Computed values

We ran B3LYP-D4/C-PCM with 12 explicit outer waters on [Sn(C2H7NO)(OH)(H2O)]⁺ in aqueous solution (seesaw, singlet, ligand bound by 1 alcohol OH and 1 amine N, protonated at coordinated alcohol O; ligand, in any protonation state: ethanolamine) and found that its average distance from tin to the coordinated amino nitrogen is 2.344 Å, its mean Sn–OH bond length (ligand alcohol OH) is 2.434 Å, its d_avg(Sn–OH) is 2.115 Å, its average Sn–OH₂ bond length is 2.603 Å, its no. of H-bonds donated to outer H₂O is 6 and its number of hydrogen bonds accepted from outer-sphere water molecules is 3.